First-principles data

## SrHf7O15 [P-1]
DFT-r2SCAN results
incompressibility: 166 GPa

## monoclinic Li₁₅Mn₄O(PO₄)₃P₄ [P2, monoclinic], (013)-oriented surface
DFT-r2SCAN results
remark: perhaps lowered by a distortion
surface formation energy: 0.93 J/m²

## triclinic ZrTaV₂Se₆ [P1̄, triclinic]
r²SCAN+rVV10 results
crystal density: 6.77 g/cm^3
E_hull (compound itself excluded from the hull): 42 meV per atom
E_coh per atom: 5.20 eV/atom
DOS at the Fermi level: 0.28 per eV per atom

## monoclinic Mn₃Fe₃Sc₄Ga₂O₁₈ [Cm, monoclinic]
r²SCAN+U results
remark: the magnetic order is undecided
largest local moment: 3.83 Bohr magnetons
saturation magnetization: 0.32 T
magnetic energy difference ΔE = E_other − EFM (lowest-energy other order): -89 meV per magnetic atom

## orthorhombic TiW₂O₆ [Fdd2, orthorhombic]
r²SCAN+U results
formation energy: -2.29 eV/atom

## orthorhombic BaMgMoO₅ [P2₁2₁2₁, orthorhombic]
DFT-r2SCAN results
V/N: 15.2 A^3/atom

## orthorhombic Mo₂PdCu [Pmma, orthorhombic]
DFT-r2SCAN results
magnetic moment: 0.00 μB per atom

## L12 Ni₃Ge, (221)-oriented surface
DFT-r2SCAN results
surface formation energy: 2.04 J/m²

## monoclinic Cu₅Cr₂TiO₈ [C2/m, monoclinic]
r²SCAN+U results
theoretical band-gap energy: 0.87 eV

## orthorhombic Re₂MnB [Cmcm, orthorhombic]
DFT-PBEsol results
crystal density: 16.08 g/cm^3
DOS at the Fermi level: 0.70 per eV per atom

## C14 HfFe₂ [P6₃/mmc, hexagonal], (213̄0)-oriented surface
DFT-r2SCAN results
work function Φ: 3.90 eV

## rhombohedral ScTeI₇ [R3̄, rhombohedral]
r²SCAN+rVV10 results
formation energy: -0.69 eV/atom

## tetragonal SrLaCuN₂ [I4mm, tetragonal]
DFT-r2SCAN results
formation energy: -0.95 eV/atom

## tetragonal lead chromate [I4₁/amd, tetragonal], (110)-oriented surface, NM calculation
r²SCAN+rVV10 results
surface formation energy: 0.43 J/m²

## monoclinic Ta₃Fe₂Si [C2/m, monoclinic]
DFT-r2SCAN results
remark: the magnetic order is undecided
largest local moment: 2.28 Bohr magnetons
saturation magnetization: 0.05 T
magnitude of the spin polarisation of the Fermi-level density of states: 10 %
magnetic energy difference ΔE = E_other − EFM (lowest-energy other order): -12 meV per magnetic atom

## Ba4Mo2ReO12 [R-3m]
r²SCAN+U results
magnitude of the spin-spiral wave vector q: 209 ° per nm
real-space periodicity of the spiral magnetic order: 17 Å
deviation from collinearity of the nearest mutually rotated spins in the spin spiral: 60 °

## cubic MnCo₃ [Fm3̄m, cubic], (110)-oriented surface
DFT-r2SCAN results
work function Φ: 4.90 eV

## DyFe3Co2 [P6/mmm]
DFT-r2SCAN results
remark: 4f moments left out
largest local moment: 2.82 Bohr magnetons
saturation magnetization: 1.46 T
magnitude of the spin polarisation of the Fermi-level density of states: 51 %
magnetic energy difference ΔE = E_other − EFM (lowest-energy other order): 170 meV per magnetic atom

## Mn2GaAl [P4/mmm]
DFT-r2SCAN results
magnetic moment: 0.00 μB per atom

## cubic Be₇SiB₂C₂ [Fd3̄m, cubic]
DFT-r2SCAN results
crystal density: 2.48 g/cm^3
E_hull (compound itself excluded from the hull): 55 meV per atom
E_coh per atom: 5.03 eV/atom

## LiTi2Fe2Rh4Sn3 [I4/mmm]
DFT-r2SCAN results
G-modulus: 70 GPa
Young modulus: 181 GPa

## trigonal NbNi₂Pd₉ [P3̄m1, trigonal]
DFT-r2SCAN results
G-modulus: 63 GPa
Young modulus: 170 GPa

## hexagonal CaAs [P6̄2m, hexagonal]
DFT-HSE06 results
theoretical band-gap energy: 0.39 eV

## Fe8Pd9Pt9 [P4/m]
DFT-r2SCAN results
magnetic moment: 1.24 μB per atom